Simulation summary

ωB97M-V//PBE0-D3(BJ) gives the gas-phase reaction InMe2(dmp) + NH3 → InMe2(NH2) + NMe2Pr (dmp: 3-dimethylaminopropyl) (remark: not checked against measurements; the barrier from the reactants' complex may be much higher) a ΔH‡ (298 K), one step, relative to separated reactants of 112.2 kJ mol⁻¹, an activation Gibbs energy ΔG‡ at 298 K and 1 bar for a single step, with separated reactants as the zero of energy of 158 kJ mol⁻¹, an activation Gibbs energy ΔG‡ at 500 K and 1 bar for a single step, with separated reactants as the zero of energy of 189 kJ mol⁻¹ and an activation Gibbs energy ΔG‡ at 700 K and 1 bar for a single step, with separated reactants as the zero of energy of 220 kJ mol⁻¹.
PBE0-D3(BJ) predicts that the gas-phase reaction InH2(OiPr) → InH2(OH) + propene (remark: not checked against measurements) has a ΔH‡ (298 K), one step of 243.3 kJ mol⁻¹ and a one-step activation entropy at 298 K and 1 bar of 6 J/(mol K).